{"formula": "CuRhAsO6", "sg": "Cc, #9", "xc": "r2SCAN+U", "As–O nearest-neighbor distance [Å]": 1.83, "Rh–O nearest-neighbor distance [Å]": 1.91, "Cu–O nearest-neighbor distance [Å]": 1.99}
{"formula": "WSi2O6", "sg": "C2/c, #15", "xc": "r2SCAN+U", "Si–O nearest-neighbor distance [Å]": 1.60, "W–O nearest-neighbor distance [Å]": 1.97}
{"formula": "MnZrO4", "sg": "P2/c, #13", "xc": "r2SCAN+U", "Mn–O nearest-neighbor distance [Å]": 1.84, "Zr–O nearest-neighbor distance [Å]": 2.05}
{"formula": "BaPd2Ge", "sg": "Pmmn, #59", "xc": "r2SCAN", "Pd–Ge nearest-neighbor distance [Å]": 2.57, "Ba–Pd nearest-neighbor distance [Å]": 3.24}
{"formula": "Sc4Pt2In5", "sg": "P2/m", "xc": "r2SCAN", "Sc–Pt nearest-neighbor distance [Å]": 2.70, "Pt–In nearest-neighbor distance [Å]": 2.83, "In–In nearest-neighbor distance [Å]": 2.98}
{"formula": "V2Mn4Zn3C3", "sg": "C2/c, #15", "xc": "r2SCAN", "V–C nearest-neighbor distance [Å]": 1.96, "Mn–C nearest-neighbor distance [Å]": 2.00, "Mn–Zn nearest-neighbor distance [Å]": 2.66}
{"formula": "TaPt12Al3", "sg": "P4/mmm, #123", "xc": "r2SCAN", "Pt–Al nearest-neighbor distance [Å]": 2.68, "Pt–Pt nearest-neighbor distance [Å]": 2.75, "Ta–Pt nearest-neighbor distance [Å]": 2.77}
{"formula": "LiAgZnF4", "sg": "Imma", "xc": "r2SCAN", "Li–F nearest-neighbor distance [Å]": 1.98, "Zn–F nearest-neighbor distance [Å]": 2.01, "Ag–F nearest-neighbor distance [Å]": 2.23}
{"formula": "BaAgIn5", "sg": "P4/mmm, #123", "xc": "r2SCAN", "Ag–In nearest-neighbor distance [Å]": 2.92, "In–In nearest-neighbor distance [Å]": 3.06, "Ba–In nearest-neighbor distance [Å]": 3.46}
{"formula": "Rb4TlF5", "sg": "I4, #79", "xc": "r2SCAN", "Tl–F nearest-neighbor distance [Å]": 2.42, "Rb–F nearest-neighbor distance [Å]": 2.80}
{"formula": "Pd4SnSi3", "sg": "Pm, #6", "xc": "r2SCAN", "Pd–Si nearest-neighbor distance [Å]": 2.42, "Pd–Sn nearest-neighbor distance [Å]": 2.64}
{"formula": "LiICl6", "sg": "C2/m, #12", "xc": "r2SCAN+rVV10", "I–Cl nearest-neighbor distance [Å]": 2.47, "Li–Cl nearest-neighbor distance [Å]": 2.49}